{"formula": "YSr2SbO6", "sg": "R-3", "case": "(11-20)-oriented surface, 8.8 Å film", "xc": "HSE06", "mean distance to the nearest neighbour [Å]": 2.071, "distance between the film's outermost nuclei [Å]": 7.836, "shortest distance between two atoms [Å]": 1.892}
{"formula": "Hg2Zn5Se2Te5", "sg": "P1", "case": "neutral Se vacancy (next to 1 Hg and 3 Zn), 28-atom cell, from the pure elements", "xc": "r2SCAN+D4", "remark": "doubtful: a label or description may not fit the structure that was computed", "formation energy [eV]": 2.1}
{"formula": "Mg2Sc2Zr", "sg": "I4/mmm", "case": "(101) surface, 9.5 Å film", "xc": "r2SCAN", "theoretical band gap [eV]": 0.0}
{"formula": "Sc3IrGa2Al3", "sg": "P-62m", "case": "(10-10) surface, 11.5 Å film", "xc": "HSE06", "density of states within about 0.2 eV of the Fermi level [states/eV per atom]": 0.347}
{"formula": "MgCd4Se2Te3", "sg": "R3m", "case": "(11-20) surface, 8.9 Å film", "xc": "r2SCAN", "electron affinity [eV]": 3.9}
{"formula": "FeAl6", "sg": "Cmcm", "case": "Hf substituting for Al (site 2 of 3), 1 in 24", "xc": "vdW-DF3-opt1", "density of states within about 0.4 eV of the Fermi level [states/eV per atom]": 0.364}
{"formula": "Al2GaN2P", "sg": "P1", "case": "neutral Al vacancy defect (site 2 of 4), 24-atom cell", "xc": "r2SCAN", "remark": "doubtful", "net spin moment of the cell [μB]": 0.500, "largest spin moment on one atom [μB]": 0.262}
{"formula": "Sr2OPo", "sg": "P4/nmm", "xc": "HSE06", "formation energy [eV/atom]": -2.2}